Calculated properties

When orthorhombic CuRuO$_3$ (Pmmm) is calculated with r2SCAN, the calculated density is 6.340 g/cm³, the average nearest-neighbor distance ⟨d$_{NN}$⟩ is 1.955 Å, the cell length a is 3.084 Å, the b-axis lattice constant is 3.547 Å, the c is 5.090 Å and the mean Cu-site bond distance (CN = 4) is 2.145 Å. When Bi2K2PbSn (P3m1) is calculated with r2SCAN, the calculated density is 5.774 g/cm³, the average nearest-neighbor distance ⟨d$_{NN}$⟩ is 3.226 Å, the cell length a is 4.596 Å, the c is 12.92 Å and the mean Bi-site bond distance (CN = 3) is 3.039 Å. We ran PBEsol on Ge2Sn2TeSSe2 (Cm) and found that its calculated density is 5.915 g/cm³, its average nearest-neighbor distance ⟨d$_{NN}$⟩ is 2.644 Å, its cell length a is 14.01 Å, its b-axis lattice constant is 4.077 Å, its c is 8.369 Å and its conventional-cell β is 124.7 deg. We ran rVV10 on trigonal W$_3$SSe$_5$ (P3m1) and found that its calculated density is 8.647 g/cm³, its average nearest-neighbor distance ⟨d$_{NN}$⟩ is 2.559 Å, its cell length a is 3.340 Å, its c is 19.45 Å and its mean W-site bond distance (CN = 6) is 2.568 Å. We ran r2SCAN on monoclinic Ga$_2$InBPN$_3$ (Cm) and found that its calculated density is 5.553 g/cm³, its average nearest-neighbor distance ⟨d$_{NN}$⟩ is 1.859 Å, its cell length a is 10.79 Å, its b-axis lattice constant is 3.299 Å, its c is 5.782 Å and its conventional-cell β is 100.9 deg. When tetragonal ordered CsMg$_{0.5}$Cd$_{0.5}$As (P-4m2) is calculated with r2SCAN, the calculated density is 4.854 g/cm³, the average nearest-neighbor distance ⟨d$_{NN}$⟩ is 3.063 Å, the cell length a is 4.643 Å, the c is 8.767 Å and the mean Cs-site bond distance (CN = 13) is 3.914 Å. We ran HSE06 on orthorhombic ordered CsLi$_2$P$_{0.5}$Sb$_{0.5}$ (Pmm2) and found that its calculated density is 3.265 g/cm³, its average nearest-neighbor distance ⟨d$_{NN}$⟩ is 2.794 Å, its cell length a is 4.570 Å, its b-axis lattice constant is 7.237 Å, its c is 6.862 Å and its mean P-site bond distance (CN = 6) is 2.580 Å. We ran r²SCAN+D3(BJ) on monoclinic ordered ZrSe$_{0.75}$S$_{1.25}$ (Cm) and found that its calculated density is 4.364 g/cm³, its average nearest-neighbor distance ⟨d$_{NN}$⟩ is 2.592 Å, its cell length a is 25.02 Å, its b-axis lattice constant is 3.719 Å, its c is 6.429 Å and its conventional-cell β is 104.2 deg.